Computed values

Formula; Space group; Case; Functional; Remark; Energy of formation [eV]
ordered Hg0.75Zn0.25Se; #121; neutral Hg vacancy (site 2 of 2), 32-atom supercell, elemental reference states; HSE06; doubtful: it includes the strain energy of another functional's geometry; 2.96
SrPtNiGa2; #129; neutral Ga vacancy (4-fold site), 30-atom supercell, elemental reference states; PBEsol; -; 1.83
ordered Cd0.625Hg0.375Te; #81; neutral Cd vacancy (site 2 of 4), 32-atom supercell, elemental reference states; r2SCAN; -; 2.69
Rh3Pt5; #5; neutral Pt vacancy (next to 6 Pt and 6 Rh), 32-atom supercell, Pt-rich conditions; r2SCAN; -; 1.09
ordered In0.5Ga0.125Al0.375N; #6; neutral Ga-on-In antisite defect (site 4 of 4), 32-atom supercell, elemental reference states; r2SCAN; -; -1.32
TaW3Se5Te3; #6; neutral Ta-on-W antisite defect (next to 3 Se and 3 Te), 24-atom supercell, elemental reference states; r2SCAN+rVV10; -; -0.90
Ca2Pt3InGa4; P-4m2; neutral Pt vacancy (8-fold site), 30-atom cell, from the pure elements; rev-vdW-DF2; doubtful: it includes the strain energy of another functional's geometry; 1.68
ordered Cd0.25Zn0.75Se0.5Te0.5; #160; neutral Se vacancy (next to 4 Zn), 32-atom supercell, elemental reference states; PBEsol; -; 3.28
ZrMnPt2; #139; neutral Pt-on-Zr antisite defect, 32-atom supercell, elemental reference states; PET-OMat-S (machine-learned potential); -; 1.11
MnAu5In; P4/mmm; neutral Mn vacancy, 28-atom cell, from the pure elements; PET-OMat-S (machine-learned potential); -; 0.34
Sn7Ge3Si4; #1; neutral Si vacancy (site 1 of 4), 42-atom supercell, elemental reference states; HSE06; doubtful: it includes the strain energy of another functional's geometry; -0.22
Al2SSe2; #109; neutral S vacancy, 30-atom supercell, elemental reference states; HSE06; doubtful: it includes the strain energy of another functional's geometry; 3.52
ordered ZrBr1.5Cl1.5; #189; neutral Zr-on-Br antisite defect, 24-atom supercell, elemental reference states; PET-OMat-S+D3(BJ) (machine-learned potential); -; 5.00
InAl5As5Sb; #8; neutral As vacancy (site 1 of 5), 36-atom supercell, elemental reference states; HSE06; doubtful: it includes the strain energy of another functional's geometry; 4.36
MgLa3Ag4; P4/mmm; neutral Ag vacancy (13-fold site), 32-atom cell, from the pure elements; SevenNet-l3i5 (machine-learned potential); doubtful: the cell's symmetry or starting geometry may have kept it from a lower structure; 0.79
MnFe5Pd2; #47; neutral Fe vacancy (next to 10 Fe and 4 Pd), 32-atom supercell, elemental reference states; MACE-MPA-0 (machine-learned potential); -; 1.27